As1 Li1 Sr1 [P63/mmc, no. 194]; PBEsol (remark: without LO-TO splitting); ω_max(Γ) 392 cm^-1
Pt3 Zr5 [P-4m2, no. 115]; r2SCAN (remark: without LO-TO splitting); ω_max(Γ) 276 cm^-1
ordered Ba0.5Sr0.5LaAg4 [Immm, no. 71]; r2SCAN (remark: without LO-TO splitting); ω_max(Γ) 148 cm^-1
Ba2BiSbO6 [R-3]; r2SCAN (remark: without LO-TO splitting); ω_max(Γ) 685 cm^-1
Hg6 Mg1 Te7 [R3m, no. 160]; r2SCAN (remark: without LO-TO splitting); ω_max(Γ) 255 cm^-1
Cr1 Fe4 Pt1 [F-43m, no. 216]; r2SCAN (remark: without LO-TO splitting); ω_max(Γ) 420 cm^-1
S2 Sb1 [C2/m, no. 12], (001) in-plane biaxial strain of +0.5%; PET-MAD-S 1.6+D3(BJ) (machine-learned potential) (remark: without LO-TO splitting); ω_max(Γ) 491 cm^-1
Pb1 S2 Sn1 [R-3m, no. 166]; HSE06 (remark: without LO-TO splitting); ω_max(Γ) 232 cm^-1
Ag2 Cd1 Ge1 S4 [I-4, no. 82], (001) plane strained biaxially by +2.25%, remaining dimensions unchanged; r2SCAN (remark: without LO-TO splitting); ω_max(Γ) 348 cm^-1
lithium hexafluorophosphate [Fm-3m, no. 225]; vdW-DF3-opt1 (remark: without LO-TO splitting); ω_max(Γ) 798 cm^-1
Sb1 Te5 [P2/m, no. 10], (001) in-plane biaxial strain of +3%; r2SCAN (remark: without LO-TO splitting); ω_max(Γ) 144 cm^-1
Nb1 Pt1 [P4/mmm, no. 123]; PET-OMAD-S (machine-learned potential) (remark: without LO-TO splitting); ω_max(Γ) 186 cm^-1
ZrTiNi2Ge4 [P4mm]; MACE-MPA-0 (machine-learned potential) (remark: without LO-TO splitting); ω_max(Γ) 260 cm^-1
Pb1 Se2 Sn1 [P4/mmm, no. 123], (001) in-plane biaxial strain of -1.6%; PBEsol (remark: without LO-TO splitting); ω_max(Γ) 105 cm^-1
Cd2 O8 Sn3 [C2/m, no. 12], at a pressure of 6 GPa; PBEsol (remark: without LO-TO splitting); ω_max(Γ) 654 cm^-1
As1 Ga3 P2 [I-4m2, no. 119], (001) plane strained biaxially by -3%, remaining dimensions unchanged; PET-OMat-S (machine-learned potential) (remark: without LO-TO splitting); ω_max(Γ) 380 cm^-1